- α-cristobalite SiO2(101) with 4.9 single silanols per nm², band of the Si-O stretch of OH bonded to Si (mixed with the bend of OH bonded to Si; motion of the slab's own bonds; the higher in wavenumber of 2 such; 4 modes per cell) at the reacting site after the step O-H* + Si(nPr)(OMe)3 → O-Si(nPr)(OMe)2* + MeOH, 1.6 nm² cell: r2SCAN+rVV10 (remark: such values missed their lab check in r2SCAN+rVV10; the product may have lower forms) mean harmonic wavenumber weighted by IR intensity 967 1/cm